Computed values

Calculations on monoclinic ZrTaNbN3 (space group C2/c) with PET-MAD-S 1.6 (machine-learned potential) yield a highest Gamma-point phonon wavenumber of the calculated cell of 558.6 1/cm.
Calculations on tetragonal CrTaN2 (space group P4/mmm) with r²SCAN yield a density of states within about 0.2 eV of the Fermi energy of 0.415 states/eV per atom, a mean Fermi velocity ⟨vF⟩ of 6.470 10⁵ m/s, a spin polarisation near the Fermi level of 21.71 % and a maximum atom-resolved spin moment of 3.036 μB.
With GGA-PBEsol, we obtain for a sheet of MoSe2 (+1% biaxial strain in its plane) a CBM depth below vacuum of 3.94 eV.
With GGA-PBE, we obtain for trigonal HfVAlC (space group P-3m1) (P-3m1-type order, 25% pairs of dissimilar atoms) a heat of formation of -0.54 eV per atom.
Calculations on tetragonal SnGeC14 (space group P-4m2) ((001) plane strained biaxially by +1%) with r²SCAN yield a theoretical min. direct gap of 1.874 eV.
Calculations on trigonal Ni4Ag5Sn3 (space group P3m1) (under 3 GPa pressure) with GGA-PBEsol yield a volume change of -2.174 %.
Calculations on trigonal In3GaTe2S2 (space group P3m1) ((0001) plane strained biaxially by +0.75%) with PBE0@PBE yield a theoretical min. direct gap of 1.488 eV.
Calculations on monoclinic YScAl2N4 (space group P2/m) ((001) plane strained biaxially by -0.5%) with HSEsol (remark: doubtful: the k-points may have missed a band edge, or a crossing of bands) yield a theoretical E_gap of 1.65 eV.